Computed values

monolayer PtS2 on a polar monolayer of CuBiP2S6, √3×√3 on 1×1 cells, rotated by 30°, the polar layer strained to fit, as the polar layer's dipole switches from away from PtS2 to toward it
functional: r2SCAN+rVV10
remark: not checked against measurements
(E_final − E_initial)/A: -1.41 meV/Å²
change in the electrostatic potential step ΔV (vacuum above minus vacuum below): 0.596 V
change in the interlayer electrostatic potential offset (mean over PtS2 atoms minus mean over polar-layer atoms): 0.331 V